A Mg_{Si}-B_{Si} pair in α-quartz silica (space group P3_221) (charge -2, spin 1/2, about C1 symmetry, nucleus: O with 1 B at 1.46 Å and 1 Si at 1.59 Å, 2.31 Å from the atom with the most spin) was studied in DFT-HSE06, where its ¹⁷O A-tensor eigenvalue of smallest magnitude equals 5.89 MHz, its principal component of A(¹⁷O) with the second-largest magnitude equals 6.35 MHz, its largest-magnitude principal value of the ¹⁷O hyperfine tensor equals -23.6 MHz and its core-polarization contribution to the ¹⁷O isotropic hyperfine coupling constant equals 8.01 MHz. Within DFT-HSE06, the point defect O_{i} in polar orthorhombic hafnium oxide (space group Pca2_1) (charge +1, spin 1/2, about C1 symmetry, nucleus: O with 3 Hf at 2.06 to 2.16 Å, 3.38 Å from the atom with the most spin) (remark: this charge is never the stable one; the electron may be partly the host's own) is found to have a ¹⁷O A-tensor eigenvalue of smallest magnitude of -0.42 MHz, a principal component of A(¹⁷O) with the second-largest magnitude of -0.46 MHz, a largest-magnitude principal value of the ¹⁷O hyperfine tensor of -12.4 MHz and a core-polarization contribution to the ¹⁷O isotropic hyperfine coupling constant of 3.15 MHz.